Computed values

crystal & system & theory & remark & surface excess stress per side of the slab, parallel to the 7.18 Å cell axis (negative if compressive) [N/m] & surface excess stress per side of the slab, at right angles to the 7.18 Å cell axis (negative if compressive) [N/m] & magnitude of the excess stress σ$_{xy}$ per face (x along the 7.18 Å cell edge) [N/m] \\
\hline
unsupported (111) nanosheet comprising 5 cationic layers of c-ZrO$_2$ (Fm-3m) & each surface carrying 1 added HF per 45 Å² & r²SCAN+rVV10 & not checked against measurements; the film left that phase as it relaxed, and what it became depends on the search & 2.25 & 2.71 & 0.40 \\